Computed values

SrCu2O3 (Pmmm) | rev-vdW-DF2 | net spin moment: 0.0 μB/atom
NaLiHgS2 (P3m1) | DFT (r2SCAN) | net spin moment: 0.0 μB/atom
CsNa2Cu3As2 (R-3m) | r²SCAN+rVV10 | net spin moment: 0.0 μB/atom
C14 YMg2 | DFT (r2SCAN) | net spin moment: 0.0 μB/atom
CaGaSiH (P3m1) | r²SCAN+rVV10 | net spin moment: 0.0 μB/atom
RbCaIrH6 (R3m) | DFT (r2SCAN) | net spin moment: 0.0 μB/atom
ScMo2Zn5C2 (R-3m) | r²SCAN+rVV10 | net spin moment: 0.0 μB/atom
grumiplucite (Bi2HgS4) | r²SCAN+rVV10 | net spin moment: 0.0 μB/atom